Computed values

## tetragonal Th2Ag (101) (I4/mcm), slab thickness = 11.3 Å
r2SCAN meta-GGA results
E_surf: 1.26 J m⁻²

## monoclinic HfZrO4 (HZO) (P2_1/m), (010) surface, slab thickness = 7.1 Å
DFT (PBEsol) results
E_surf: 1.14 J m⁻²

## monoclinic WMo5 (100) (P2/m), slab thickness = 10.8 Å
DFT (PBEsol) results
E_surf: 3.34 J m⁻²

## orthorhombic WCr2Si6 (001) (C222), slab thickness = 6.4 Å
DFT (PBE) results
remark: doubtful: it includes the strain energy of another functional's geometry
E_surf: 1.85 J m⁻²

## B2NP (R3m), (11-20) surface, 4.3 Å film
SevenNet-l3i5 (machine-learned potential) results
E_surf: 0.32 J m⁻²

## hexagonal Ag2O (P-3m1), (10-11) surface, 12.1 Å film
r2SCAN+rVV10 results
E_surf: 0.97 J m⁻²

## monoclinic ZrTi5N6 (100) (C2/m), slab thickness = 19.2 Å
PET-OMat-S (machine-learned potential) results
E_surf: 1.36 J m⁻²

## rock-salt SnSe (Fm-3m), (001) surface, 17.8 Å film
PW91 results
remark: doubtful: it includes the strain energy of another functional's geometry
E_surf: 0.13 J m⁻²

## beta-tungsten diphosphide (010), slab thickness = 11.1 Å
DFT (PBE) results
E_surf: 1.43 J m⁻²

## MnP-type nickel germanide (100), slab thickness = 8.0 Å
DFT-LDA results
remark: doubtful: it includes the strain energy of another functional's geometry
E_surf: 2.30 J m⁻²

## trigonal MgZn5O6 (10-10) (P31m), slab thickness = 9.9 Å
MACE-MPA-0 (machine-learned potential) results
E_surf: 0.93 J m⁻²

## Cd3Hg2S4Se (R3m), (11-20) surface, 6.4 Å film
r2SCAN meta-GGA results
remark: doubtful: it includes the strain energy of another functional's geometry
E_surf: 0.38 J m⁻²

## orthorhombic Ta3V2C5 (001) (Immm), slab thickness = 7.7 Å
DFT (PBE) results
remark: doubtful: it includes the strain energy of another functional's geometry
E_surf: 3.55 J m⁻²

## hexagonal NbZrN2 (11-20) (P-6m2), slab thickness = 4.6 Å
PET-MAD-S 1.6 (machine-learned potential) results
E_surf: 2.70 J m⁻²

## NiAs-type IrSn (10-10), slab thickness = 13.8 Å
PET-OMat-S (machine-learned potential) results
E_surf: 1.08 J m⁻²

## TaNbO5 (P21/m), (010) surface, 7.7 Å film
r2SCAN+D3(BJ)-ATM results
E_surf: 0.87 J m⁻²